At the DFT-r2SCAN level, AuV₈Nb₃ (P3m1) shows a mean atomic volume of 14.9 Å³/atom.
According to r2SCAN+rVV10, CuY₄Te₃ (Cmmm) has a formation energy of -1.22 eV per atom.
According to DFT-r2SCAN, Na2In2B2P4O16(OH)2 (P21/c) has a NN H–O separation of 0.97 Å, a NN B–O separation of 1.46 Å, a NN P–O separation of 1.50 Å, a NN In–O separation of 2.13 Å and a NN Na–O separation of 2.36 Å.
According to r2SCAN shifted to the HSE06 gap, BaLi₂PH (Cmcm) has a refractive index n (λ → ∞) of 2.55, an ε_∞ of 6.52, a n(589 nm) of 2.90, a birefringence in the long-wavelength limit of 0.230, a Δn at 589 nm of 0.249 and an absorption threshold for vertical transitions at α = 1 μm⁻¹ of 2.29 eV.
According to DFT-r2SCAN, Ag₂OF (Imma) has an average net Bader charge per Ag atom of 0.83 e, an average net Bader charge per O atom of -0.92 e and an average net Bader charge per F atom of -0.73 e.
At the DFT-r2SCAN level, Zn₃AgLa₂ (Fmmm) shows an average net Bader charge per La atom of 1.36 e, an average net Bader charge per Ag atom of -0.94 e and an average net Bader charge per Zn atom of -0.59 e.
According to DFT-r2SCAN, GaZn₄ (R-3m) has a Zn 3d orbital occupancy per atom of 10, a centre of gravity of the occupied Zn 3d states with respect to the Fermi energy of -7.86 eV, a Ga 4s orbital occupancy per atom of 1.4, a centre of gravity of the occupied Ga 4s states with respect to the Fermi energy of -6.07 eV, a Ga 4p orbital occupancy per atom of 2.6 and a centre of gravity of the occupied Ga 4p states with respect to the Fermi energy of -4.50 eV.
At the DFT-r2SCAN level, Zn₆Pt₃La₂ (P-62m) shows an interband ε_2 at 0.5 eV of 104, an interband ε_2 at 0.75 eV of 66, an interband ε_2 at 1 eV of 46, an interband ε_2 at 1.25 eV of 32, an interband ε_2 at 1.5 eV of 29 and an interband ε_2 at 2 eV of 18.
According to DFT-HSE06, AgNa₂Rb₃F₉ (C2/m) has a calculated smallest direct band-gap energy E_g,dir of 0.30 eV.
According to DFT-r2SCAN, Mo₃V₂Ta₂ (C2/m) has a density of states at the Fermi energy of 0.82 per eV per atom.
At the DFT-r2SCAN level, Y₅PS₅ (C2/m) shows a Re(ε) at 633 nm of 1.2 and an imaginary permittivity ε″ at 633 nm of 1.1.
At the r2SCAN+rVV10 shifted to the HSE06 gap level, Tl3AgI5 (P-62c) shows a refractive index n (λ → ∞) of 2.82, an ε_∞ of 7.93, a birefringence in the long-wavelength limit of 0.927, a Δn at 589 nm of 0.222, an absorption threshold for vertical transitions at α = 1 μm⁻¹ of 1.69 eV and a calculated excess of the optical onset over the energy gap of 0.20 eV.
According to DFT-r2SCAN, Al₃Mn₂Mo₄C₃ (C2/c) has a formation energy of -0.16 eV per atom.
At the DFT-r2SCAN level, Mo₂Si (I4/mcm) shows a shear elastic modulus of 129 GPa, a Young's modulus of elasticity of 332 GPa, a Poisson's ratio ν of 0.29, a D_calc of 8.44 g/cm3, an inverse volume compressibility of 259 GPa and an A_U of 0.12.
According to DFT-r2SCAN, InAuAs₂ (P2/m) has a density of states at the Fermi energy of 0.38 per eV per atom.
At the DFT-r2SCAN level, SrK₂F₄ (Pbam) shows a m*_h,b of 14 m_0 and an a-axis hole effective mass of 19 m_0.
According to DFT-r2SCAN, TlBF4 (Pnma) has an electron DOS mass m_de of 1.2 m_0, a conduction-band effective DOS at 300 K of 3.5e+19 cm⁻³, a spacing of the two lowest CBs of 0.00 eV, an effective mass of a hole (m*_h) of 4.0 m_0, a hole density-of-states effective mass of 6.3 m_0 and an effective valence band density of states (300 K) of 4e+20 cm⁻³.
According to DFT-r2SCAN, Mo2P3 (C2/m) has a calculated band gap of 0.00 eV.
At the r2SCAN+rVV10 level, Sn3TeSe2 (Immm) shows an opaque-surface solar absorptance α_sol of 37 %, a visible light transmittance of a 10 nm film of 9 %, a spectral width of the indefinite-permittivity range of 0.00 eV and an avg. Im ε_inter for λ from 800 to 2500 nm of 30.
According to DFT-r2SCAN, Zr₂HfCa₃As₆ (C2/m) has an average Bader volume per Ca atom of 13.6 Å³, an average Bader volume per Hf atom of 14.4 Å³, an average Bader volume per Zr atom of 14.4 Å³ and an average Bader volume per As atom of 31.9 Å³.
According to r2SCAN+rVV10, Ba₈As₅H (I-4) has a m_e* of 1.70 m_0.
According to DFT-r2SCAN, MnSrAsF (P4/nmm) has a m_e* (∥ ab) of 1.8 m_0 and an electron m* (∥ c) of 21 m_0.
At the DFT-r2SCAN level, Ga₄W (Im-3m) shows a mean atomic volume of 20.0 Å³/atom.
At the r2SCAN+rVV10 level, Ag₃Cr(NH₃)₆(CN)₆·2H₂O (P-1) shows an elastic constant C11 of 25.6 GPa, an elastic constant C12 of 18.7 GPa, an elastic constant C13 of 16.7 GPa, an elastic constant C22 of 32.4 GPa, an elastic constant C23 of 17.4 GPa and an elastic constant C33 of 31.6 GPa.